Calculated properties

fluorinated (-111) surface of monoclinic HfO2 with 18.3 F atoms per nm², surface Hf atom (bonded to 3 O and 4 F, and to F of the adsorbate; 2.1 Å below the adsorbate-free surface's top heavy atom) beside intact adsorbed HF, adsorbed at a surface density of 0.76 × 10¹⁴ per cm² / PBEsol ΔSCF on r²SCAN+rVV10 geometries (remark: its lab check passed, but had no case like this; the surface is metastable, as it has a lower form; its calibration, in a metal, may not carry over; a bond of the surface opens; less sure for a transition metal in a compound) / binding energy E_b of the hafnium 4f7/2 level with respect to the vacuum level of the surface without adsorbates (calibrated to one measured line) 24.35 eV